Computed values

Within r2SCAN meta-GGA, wurtzite GaN with Ca on 16.7% of the cation sites and Zr on 16.7% of the cation sites ((0001) film at -2% biaxial strain, one quasi-random Ga32Ca8Zr8N48 cell) (remark: not checked against measurements) is found to have a static permittivity perpendicular to c (at fixed strain) of 11.39 and a static permittivity along c (at fixed strain) of 13.41.
Within HISS, the Sn$_{Ga}$-V$_{O}$ complex in β-Ga$_2$O$_3$ (No. 12) (with the Ga site 4-coordinated by O (⟨d⟩ = 1.84 Å) and the O site 3-coordinated by Ga (⟨d⟩ = 1.91 Å), net spin moment 1 μ_B at q = +2, 0 μ_B at q = +1, q = +2 metastable) (remark: one charge is never the lowest (negative U); the pair isn't bound at some charges; the host also self-traps holes; such values missed their lab check) is found to have a vertical emission energy if radiative (hole capture at charge +1) of 0.69 eV and a vertical photoionization energy (hole release from charge +2) of 2.96 eV.
4H-SiC (P63mc) doped with beryllium to 1.3×10²¹ cm⁻³ (2.78% of the silicon sites) (neutral dopant in a periodic supercell, hexagonal site with 4 C neighbors, undoped r2SCAN lattice parameters, 3m site symmetry, without SOC) was studied in HSE06 on r2SCAN geometries (remark: not checked against measurements; another form is close in energy, and other methods may prefer it; unreliable, as the coarse k-mesh may polarize the carriers falsely; its carriers are neither clearly free nor bound), where its magnetic moment per dopant equals 0.50 μB, its magnetic moment on Be equals 0.04 μB and its magnetic moment on Be's neighbors equals 0.25 μB.
Within RPBE-D3//r2SCAN+rVV10, NF$_3$ adsorbed on fluorinated bixbyite In$_2$O$_3$(111) with 3.4 bridging F per nm² (non-dissociative adsorption, θ = 0.56 nm⁻²) (remark: not checked against measurements; at best metastable, as a reacted form is lower in r2SCAN+rVV10) is found to have an adsorption energy (negative if bound) of -0.17 eV.
Within r2SCAN meta-GGA, a Ga atom (bonded to 4 O; 3.97 Å from the defect) at two interstitial H from a split H2 (charge 0; as one H on metal and a hydroxyl; the metals nearest to either H are Ga at 1.6 Å, Ga at 2.4 Å, Ga at 2.5 Å, Zn at 2.8 Å and Ga at 3.0 Å) in amorphous ternary oxide containing gallium and zinc in a mole ratio of 5 to 1 (remark: not checked against measurements; a learned potential made the glass; with the core hole its sign may differ) is found to have an initial-state Ga 1s binding-energy shift (relative to its element's mean in the defect-free film) of -0.05 eV and an initial-state Ga 1s binding-energy shift (relative to the same atom without the defect) of 0.00 eV.
Within PBE0-D3(BJ)/SMD//B3LYP-D4, the aqueous cleavage of the Si-Si bond of SiF-Si at a corner of a ten-atom cage cut from silicon and capped with H, as on a (111) face (a cluster model of silicon) by water (helped by H3PO4) (3 additional explicit water molecules, 1 M etchant, associative mechanism) (remark: this method missed its lab check; the change with temperature is unreliable) is found to have a log10 of the Eyring rate per bond in s⁻¹ (80 °C, 1 mol/L of etchant) of -4.6 and a log10 of the Eyring rate per bond in s⁻¹ (160 °C, 1 mol/L of etchant) of -3.3.
Within ωB97X-D3(BJ), the post-reaction complex of the ligand exchange SiF$_3$CH$_2$CH$_3$ + Zn(C$_2$H$_5$)$_2$ → SiF$_2$(CH$_2$CH$_3$)$_2$ + Zn(C$_2$H$_5$)F in the gas phase (multiplicity = 1) is found to have a Si-F distance (bond that the reaction breaks) of 3.05 Å, a Si-F Mayer bond order (bond that the reaction breaks) of 0.03, a Zn-C distance (bond that the reaction breaks) of 4.24 Å, a Zn-C Mayer bond order (bond that the reaction breaks) of 0.00, a Si-C distance (bond that the reaction forms) of 1.84 Å and a Si-C Mayer bond order (bond that the reaction forms) of 1.13.
Within transition-state theory on RPBE//r2SCAN+rVV10, the etch step (*Ge)2(*SiH)Ge• + NF3(g) → (*Ge)2(*SiH)GeF + NF2(g) (the dangling bond taking F from NF3) on Si$_{0.5}$Ge$_{0.5}$(100)-2×1 with one H saturating the dangling bond of each dimer atom (periodic slab with a lateral area of 1.22 nm²) (remark: r2SCAN+rVV10 missed its lab check on barriers; one random arrangement of the alloy; semilocal DFT tends to lower or remove radicals' barriers) is found to have a log10 of the rate of crossing the barrier in s⁻¹ (from the gas at 1 Torr, per free site, 25 °C) of -0.2, a log10 of the rate of crossing the barrier in s⁻¹ (from the gas at 1 Torr, per free site, 250 °C) of 1.3 and a log10 of the rate of crossing the barrier in s⁻¹ (from the gas at 1 Torr, per free site, 600 °C) of 2.3.
lanthanum in place of an copper atom in amorphous Cu$_{50}$Zr$_{50}$ (mean value over the sites sampled) was studied in r2SCAN meta-GGA (remark: not checked against measurements; a learned potential made the glass; some hops differ from the host atom's; only 1 site gave a value; sites were chosen for an easy hop of the host's atom), where its binding energy to a neighbouring Cu vacancy (positive if they attract) equals -0.17 eV.
Within r2SCAN ΔSCF on r2SCAN+rVV10 geometries, an F atom (bonded to Nb) of intact adsorbed NbF5 on α-cristobalite SiO$_2$(101) with 4.9 Q³ silanols/nm² (coverage = 0.61/nm2) (remark: not checked against measurements) is found to have a core-level F 1s binding-energy shift (relative to F bonded to Nb in gaseous NbF5, a mean over 5 such atoms) of -0.71 eV, an initial-state part of the F 1s shift (relative to F bonded to Nb in gaseous NbF5, a mean over 5 such atoms) of 0.03 eV and a final-state (screening) part of the F 1s shift (relative to F bonded to Nb in gaseous NbF5, a mean over 5 such atoms) of -0.74 eV.
Os$_{i}$ in Pd$_2$Si (No. 189) was studied in RPBE on r2SCAN geometries (remark: not checked against measurements; it pushes an atom of Pd off its site), where its solution energy (against bulk Os) equals 1.60 eV.
Within HSE06//r2SCAN+rVV10, the reaction H(surface) + 1/2 F2(g) → F(surface) + 1/2 H2(g) on diamond(100)-(2×1), with one H on each dimer atom, after replacing 4.0 H per nm² by F (lateral cell area of 1.01 nm²) (remark: r2SCAN+rVV10 missed its lab check on metals) is found to have a mean reaction energy (from zero up to this coverage) of -2.05 eV.
A Si atom (bonded to 3 O at 1.64 to 1.65 Å and 1 Si at 2.48 Å; 1.4 Å from the defect's centre; 5.4 Å into the amorphous SiO2 from the interface at the C face (000-1) of 4H-SiC) at an O vacancy (charge 0; 4.3 Å into the amorphous SiO2 from the interface at the C face (000-1) of 4H-SiC) in a stack of nitrided SiO$_2$ on the 4H-SiC{0001} faces was studied in r2SCAN ΔSCF on HSE06 geometries (remark: atoms' shifts narrowly missed their lab check; one small model of the interface; the frozen core made Si's shifts 12% too large in test molecules), where its core-level Si 2p binding-energy shift (relative to the same atom without the defect) equals -0.69 eV.
Within DFT-LDA, polar orthorhombic (Pca2_1) HfO$_2$, Mg on 3.12% of cation sites, compensating O vacancies on 1.56% of O sites, uncompensated O vacancies on 1.56% of O sites (fully relaxed, single Hf$_{31}$MgO$_{62}$ SQS) (remark: not checked against measurements) is found to have a lattice constant a of 5.169 Å, a lattice constant b of 4.970 Å and a lattice constant c of 5.001 Å.
Within rev-vdW-DF2, the transition state for inward diffusion of O at TiSi(210) with mixed Si/Ti termination (axes b < c < a, the most weakly bound atom of an adsorbed layer of 5.1 O atoms/nm² (5 per cell), with the others left on the surface, between its most stable site on the surface and that up to 2.15 Å deep) (remark: the saddle leads to a state with a displaced host atom) is found to have a height of O above the clean surface's top atoms of -1.24 Å, a distance from O to the nearest Ti of 1.99 Å, a distance from O to the nearest Si of 2.02 Å, a distance from O to the nearest other O of the layer of 3.20 Å and a Bader charge of O of -1.37 e.
Within r2SCAN-D4/SMD//B3LYP-D4, the aqueous cleavage of the Si-Si bond of SiF-Si at a corner of a ten-atom cage cut from silicon and capped with H, as on a (111) face (a cluster model of silicon) by HF with H3O⁺ (1 M pre-complexed etchant, +3 explicit H2O, associative route) (remark: this method missed its lab check) is found to have a Gibbs energy of the reactant complex relative to the separated reactants (25 °C) of 32.5 kJ/mol, a Gibbs energy of the first transition state relative to the separated reactants (Si-F forms and H transfer, 25 °C) of 83.9 kJ/mol, a Gibbs energy of the intermediate relative to the separated reactants (adduct, 25 °C) of 80.6 kJ/mol, a Gibbs energy of the second transition state relative to the separated reactants (Si-Si breaks and H transfer, 25 °C) of 127.4 kJ/mol and a Gibbs energy of the product complex relative to the separated reactants (25 °C) of -42.5 kJ/mol.
Sn-substitutional Re in freestanding ML 1T-SnS2 was studied in r2SCAN+rVV10, where its most stable charge with Fermi level in mid gap equals 0.00 e.
Within PBE0-D3(BJ)/SMD//B3LYP-D4, Al–N bond scission in Al(NH$_2$)$_2$(NH$_3$)-NHAl(NH$_2$)$_2$(NH$_3$), a molecular model of AlN, via acidic hydrolysis with H$_3$O⁺ in water (3 extra explicit H2O, [etchant] = 1 M, hydrolysis pathway) (remark: this method missed its lab check; the metal has fewer neighbors than in many solids, so may react far more easily than its film; the metal may hold too few waters; ωB97M-V's barriers on metals are below measured ones; forms with a further bridge, which can be much lower, were left out) is found to have a Gibbs energy barrier at 25 °C (largest rise from the reactants or any minimum reached first) of 52.5 kJ/mol and a log10 of the Eyring rate per bond in s⁻¹ (25 °C, 1 mol/L of etchant) of 3.6.
bulk diffusion of Cu in Ir was studied in DFT (PBEsol) (remark: the same calculation in r2SCAN missed its lab check), where its energy of the substitutional Cu above the most stable state of Cu there equals 0.00 eV and its energy of the pair of substitutional Cu and a vacancy on Ir sites above the most stable state of Cu there equals 1.90 eV.
Interstitial Ge diffusion in TiB$_2$ (No. 191) was studied in PBEsol on r2SCAN geometries (remark: not checked against measurements; may not be converged with the cell's size), where its solution energy at the highest saddle (against bulk Ge) equals 13.10 eV.
the first transition state in the aqueous cleavage of the Si-O bond of Si(OH)-O at a bridgehead of the cage Si(OSiH2O)3SiH (a cluster model of SiO2) by water (helped by H3PO4) (3 further explicit waters, etchant at 1 mol/L, associative path; at this point: Si-O forms and H transfer) was studied in ωB97M-V/SMD//B3LYP-D4, where its Si-O Wiberg bond order (bond to the leaving group) equals 0.67, its intrinsic atomic orbital charge on the central Si equals 1.86 e, its intrinsic atomic orbital charge on the leaving O equals -1.01 e and its Si-O Wiberg bond order (forming bond) equals 0.42.
Within PBEsol ΔSCF on r2SCAN+rVV10 geometries, a surface Cu atom (bonded to H and 9 Cu, and to Ge of the adsorbate; 0.1 Å above the adsorbate-free surface's top heavy atom; one of 2 alike) beside the adsorbed product of the step GeH4 → GeH3* + H* on bare Cu(111) (coverage 1.14 per nm²) (remark: its lab check passed, but had no case like this; the product may have lower forms) is found to have a core-level Cu 2p3/2 binding energy (from the Fermi level, calibrated to one measured line) of 932.85 eV and a core-level Cu 2p3/2 binding-energy shift (relative to the substrate's own line) of 0.04 eV.
Within r2SCAN meta-GGA, O migration by the interstitial mechanism in Ti2AlN (P63/mmc) (at the highest saddle for diffusion in three dimensions, O next to 6 Ti, host N displaced off the lattice sites) (remark: rough, from a coarse k-mesh) is found to have a relaxation volume of 7.6 Å³.
Antisite disorder in ZrAl (No. 63) (long-range order parameter S = 0.00, with 1 fully ordered and 0 fully disordered, static lattice, directionally averaged) was studied in LDA + Kubo-Greenwood on PBEsol geometries (remark: not checked against measurements; the lattice partly rebuilt itself on relaxing; a cell changed shape, which a film might not allow), where its residual resistivity equals 172 μΩ cm.
Within PBEsol on rescaled r2SCAN geometries, a free-standing 1.84 nm thick (10-10) film of Cu$_2$Al$_3$ (No. 164) (16-atomic-layer slab, Al termination on both surfaces, 300 K, current ∥ [0001]) (remark: not checked against measurements) is found to have a ballistic conductance per width of 9.73 G₀/nm, a ballistic conductance per cross-sectional area of 0.409 ×10¹⁵ S/m², a ratio to the bulk's ballistic conductance per area of 0.714 and a ratio to the bulk's conductivity (at the same constant relaxation time) of 0.458.
Within r2SCAN-D4/SMD//B3LYP-D4, HF$_2$⁻-mediated Si–O bond scission in the SiO$_2$ model cluster Si(OSiH$_3$)(OH)$_2$-OSiH$_3$ in water (4 additional explicit water molecules, 1 M etchant, associative mechanism) (remark: this method missed its lab check) is found to have a Gibbs energy barrier at 25 °C (largest rise from the reactants or any minimum reached first) of 31.7 kJ/mol and a log10 of the Eyring rate per bond in s⁻¹ (25 °C, 1 mol/L of etchant) of 7.2.
Within ωB97X-D3(BJ), an intermediate of the gas-phase silylation Rh(acac)(cod) + SiH2Cl2 → Rh(SiHCl2)(cod) + Hacac (singlet, whose only reacting bonds are the old Rh-O and the new Rh-Si; Hacac: acetylacetone (enol), acac: acetylacetonate, cod: 1,5-cyclooctadiene) is found to have an entropy at 298 K and 1 bar relative to the separated reactants of -171.5 J/(mol K), a Rh-H distance (additional bond between the two reactants) of 1.53 Å, a Rh-H Mayer bond order (additional bond between the two reactants) of 0.83 and a total Hirshfeld charge on the first reactant's atoms of 0.24 e.
the (11$\bar{2}$5) twin boundary in WC-type WC was studied in PBEsol + SOC + Landauer transport (remark: the same calculation in r2SCAN missed its lab check on pure metals' clean boundaries), where its specific resistance equals 7.39 fΩ m², its mean electron reflection probability equals 64.9 % and its Landauer conductance per area equals 0.08784 ×10¹⁵ S/m².
The reaction Si-C + CH3OH → Si-OCH3 + H-C of one molecule with one Si-C bond in Si$_{28}$B$_{24}$N$_{54}$C$_8$H$_{10}$ model of amorphous SiBCN with 8 at.% hydrogen (site selected as typical, Si–C distance 1.81 Å, first shell of 2 N and 2 C for the attacked Si, 2 B and 2 Si for the leaving C, Si–C–neighbor angles 81°, 104°, 132°) was studied in r2SCAN on r2SCAN+rVV10 geometries (remark: the same calculation in r2SCAN+rVV10 missed its lab check on reaction energies; the glass is a bond-switching model; other bonds change too; this glass's gap and easiest reactions may be those of defects; the attacked bond doesn't fully break), where its reaction energy (from the free gas and the empty glass, negative if favourable) equals 2.40 eV.
Within LC-ωPBE-D3(BJ)/SMD//B3LYP-D4, the breaking of the Ti-O bond in a cluster model of TiO$_2$, Ti(OH)$_3$-OTi(OH)$_3$, on reaction with HF in the aqueous phase (no added explicit water, 1 mol L⁻¹ etchant, pathway initiated by coordination of the incoming group at the metal) (remark: this method missed its lab check; includes the metal's uptake of water; the metal may hold too few waters; forms with a further bridge, which can be much lower, were left out) is found to have a Gibbs energy of the reactant complex relative to the separated reactants (25 °C) of -8.9 kJ/mol, a Gibbs energy of the first transition state relative to the separated reactants (Ti-F forms and H transfer, 25 °C) of 0.1 kJ/mol, a Gibbs energy of the first intermediate relative to the separated reactants (with the bond whole and a new group other than water on the metal, 25 °C) of -44.9 kJ/mol, a Gibbs energy of the second transition state relative to the separated reactants (2 H transfers, 25 °C) of 17.6 kJ/mol, a Gibbs energy of the second intermediate relative to the separated reactants (with the bond whole and a new group other than water on the metal, 25 °C) of -11.4 kJ/mol and a Gibbs energy of the third transition state relative to the separated reactants (Ti-O breaks, 25 °C) of -3.9 kJ/mol.
the reaction MoI* → Mo* + I* on Mo/Si-terminated tetragonal MoSi2(110) was studied in rev-vdW-DF2 (remark: this method missed its lab check), where its activation barrier from the adsorbed reactant equals 0.71 eV.
The Al$_{Hf}$-Ta$_{Hf}$ complex in ordered Hf$_{0.5}$Zr$_{0.5}$O$_2$ (No. 7) (polar orthorhombic phase, Hf and Zr in alternate (001) planes, charge +1, spin 1/2, about C1 symmetry, nucleus: O with 2 Hf at 2.02 to 2.22 Å and 1 Zr at 2.15 Å, 2.68 Å from the atom with the most spin) was studied in HSE06 hybrid DFT, where its isotropic ¹⁷O hyperfine coupling a equals -11.3 MHz, its axial ¹⁷O hyperfine coupling b (A∥ = a + 2b) equals -9.41 MHz, its quadrupole coupling eQVzz/h of ¹⁷O equals 1.78 MHz, its field-gradient asymmetry η equals 0.51, its net spin on the atom (in its Voronoi cell) equals 0.053 electrons and its net s spin on the atom (in its PAW sphere) equals 0.002 electrons.